WC gives ZnPb3S4 (space group Pm-3m) (remark: doubtful: it includes the strain energy of another functional's geometry) an E_mix (ref. PbS and ZnS, both Fm-3m) of 137.8 meV per atom.